Calculated properties

At the GGA-PBEsol level, Zr4CdSiC2 (space group P-6m2) (remark: doubtful) shows a 300 K lattice-scattering resistivity in the basal plane of 34.61 μΩ cm, a ρc (phonon-limited, 300 K) of 199.7 μΩ cm, an electron-phonon coupling strength λ of 0.593 and a 300 K electron mean free path of 4.206 nm.

According to r²SCAN, La3GeTe2 (space group P-3m1) has a 300 K lattice-scattering resistivity in the basal plane of 37.82 μΩ cm, a ρc (phonon-limited, 300 K) of 33.48 μΩ cm, an electron-phonon coupling strength λ of 0.271 and a 300 K electron mean free path of 7.702 nm.

At the r²SCAN level, PdCuIn4 (space group P4/mmm) shows a 300 K lattice-scattering resistivity in the basal plane of 6.174 μΩ cm, a ρc (phonon-limited, 300 K) of 7.206 μΩ cm, an electron-phonon coupling strength λ of 0.332 and a 300 K electron mean free path of 16.68 nm.

At the r²SCAN level, Hf2CCd (space group R3m) shows a 300 K lattice-scattering resistivity in the basal plane of 21.23 μΩ cm, a ρc (phonon-limited, 300 K) of 93.12 μΩ cm, an electron-phonon coupling strength λ of 0.395 and a 300 K electron mean free path of 5.901 nm.